Computed values

r2SCAN+SOC predicts that substitutional silicon on the germanium site in GaGeSb (No. 164) (1 in 8) has a density of states within about 0.4 eV of the Fermi level of 0.067 states/eV per atom.
GGA-PBEsol predicts that substitutional cadmium on the magnesium site in AgAuMg2 (No. 123) (1 in 16) has a density of states within about 0.4 eV of the Fermi level of 0.281 states/eV per atom.
HSE06 hybrid DFT gives Pd2PtZr (No. 123) (remark: doubtful: the average over energy may be far from the value at the Fermi level itself, and can even change the other way) a density of states within about 0.4 eV of the Fermi level of 0.326 states/eV per atom.
GGA-PBEsol predicts that a neutral Bi interstitial in Zr8Bi (I4/mmm) (27-atom cell) has a density of states within about 0.4 eV of the Fermi level of 1.065 states/eV per atom.
GGA-PBEsol gives Au8In (No. 12) a density of states within about 0.4 eV of the Fermi level of 0.318 states/eV per atom.
r2SCAN meta-GGA gives a neutral cobalt interstitial in Co2GePSr (No. 107) (25-atom cell) a density of states within about 0.4 eV of the Fermi level of 0.554 states/eV per atom.
GGA-PBEsol predicts that CN2VZr2 (No. 156) has a density of states within about 0.4 eV of the Fermi level of 0.419 states/eV per atom.
AM05 gives AlCN2Ti4 (No. 194) a density of states within about 0.4 eV of the Fermi level of 0.422 states/eV per atom.
SCAN+rVV10 predicts that a neutral In vacancy in Hf4InTe8 (R-3m) (52-atom cell) has a density of states within about 0.4 eV of the Fermi level of 0.312 states/eV per atom.
HSE03 gives a neutral Ti vacancy in Ti3Ir2NiAl3 (P-62m) (27-atom cell) a density of states within about 0.4 eV of the Fermi level of 0.456 states/eV per atom.
r2SCAN meta-GGA predicts that a neutral magnesium vacancy (next to 2 Ga and 10 Mg) in CrGaMg14 (No. 187) (32-atom cell) has a density of states within about 0.4 eV of the Fermi level of 0.371 states/eV per atom, a spin polarisation near the Fermi level of -4.99 % and a largest spin moment on one atom of 4.211 μB.
r2SCAN meta-GGA gives a neutral yttrium vacancy (next to 3 Ge) in AuGe5Y8 (No. 82) (28-atom cell) a density of states within about 0.4 eV of the Fermi level of 0.486 states/eV per atom.
GGA-PBEsol gives a neutral Zn vacancy in Mg2Rh2Zn (P4/mbm) (40-atom cell) a density of states within about 0.4 eV of the Fermi level of 0.601 states/eV per atom.
HSE06 hybrid DFT gives a neutral Sr vacancy in Sr2AuIn6 (P-3) (27-atom cell) a density of states within about 0.4 eV of the Fermi level of 0.421 states/eV per atom.
HSE06 hybrid DFT predicts that substitutional tin on the tantalum site in Cu3TaZn2 (No. 123) (1 in 4) has a density of states within about 0.4 eV of the Fermi level of 0.287 states/eV per atom.
HSE06 hybrid DFT gives Ru substituting for Cr (12-fold site) in Cr (Pm-3n) (1 in 32) a density of states within about 0.4 eV of the Fermi level of 0.438 states/eV per atom.
optPBE-vdW predicts that a neutral Mg vacancy in Mg3Y3RhAgCu (P3) (27-atom cell) has a density of states within about 0.4 eV of the Fermi level of 0.765 states/eV per atom.
r2SCAN meta-GGA predicts that a neutral platinum vacancy (site 3 of 3) in Al3La2Pt4Sc (No. 115) (30-atom cell) has a density of states within about 0.4 eV of the Fermi level of 0.707 states/eV per atom.
HSE06 hybrid DFT predicts that a neutral Ba vacancy (18-fold site) in Ba3Hg10In (C2/m) (28-atom cell) has a density of states within about 0.4 eV of the Fermi level of 0.423 states/eV per atom.
GGA-PBEsol gives substitutional manganese on the gold site (next to 9 Au and 3 Sn) in Au5Sn (No. 155) (1 in 20) (remark: doubtful) a density of states within about 0.4 eV of the Fermi level of 0.304 states/eV per atom and a net spin moment of the cell of 4.663 μB.
AM05 gives GeSnV6 (No. 200) a density of states within about 0.4 eV of the Fermi level of 1.340 states/eV per atom.
SCAN+rVV10 gives Pb substituting for Si in YRuPdSi2 (I-4m2) (1 in 10) a density of states within about 0.4 eV of the Fermi level of 0.416 states/eV per atom.
r2SCAN+rVV10 predicts that neutral oxygen at an interstitial site in Sc4Se3Te (No. 47) (32-atom cell) (remark: doubtful: the average over energy may be far from the value at the Fermi level itself, and can even change the other way) has a density of states within about 0.4 eV of the Fermi level of 0.585 states/eV per atom.
HSEsol gives Ca2Cu3O5 (No. 65) a density of states within about 0.4 eV of the Fermi level of 0.197 states/eV per atom.